DFT results

According to DFT-PBEsol, In3GaPSb2As (space group Pmm2) (-3% uniaxial strain along [001], other dimensions held) has a mean distance to the nearest neighbour of 2.553 Å, a shortest distance from Ga to its first shell of neighbours of 2.514 Å and a longest distance from Ga to its first shell of neighbours of 2.594 Å.

According to rVV10, ordered W₀.₂₅Mo₀.₇₅Te₂ (space group Imm2) (uniaxial strain ∥ [001]: +1.5%, transverse dimensions constant) has a mean distance to the nearest neighbour of 2.768 Å, a shortest distance from W to its first shell of neighbours of 2.771 Å and a longest distance from W to its first shell of neighbours of 2.776 Å.

At the PBE+D3(BJ) level, WVS₂Se₂ (space group P-6m2) (in the TaWS₂Se₂ lattice) shows a mean distance to the nearest neighbour of 2.460 Å and a mean distance from the V site to its 6 nearest neighbours of 2.483 Å.

At the DFT-PBEsol level, V₄MgCoO₈ (space group F-43m) (in the CoMgCr₄O₈ lattice) shows a mean distance to the nearest neighbour of 1.939 Å and a mean distance from the V site to its 6 nearest neighbours of 2.012 Å.